| formula | symmetry | functional | remark | CBM effective mass [m0] |
|---|---|---|---|---|
| Cd4Zn2S3Se3 | P3m1 | MGGAC | - | 0.18 |
| Cd2Be4SOTe4 | C2 | GGA-PBEsol | - | 0.20 |
| zirconium platinum gallium phosphide Zr2Pt2GaP | I-42d | GGA-PBEsol | doubtful | 0.81 |
| PbSbNO2 | Ima2 | mBJ | - | 1.33 |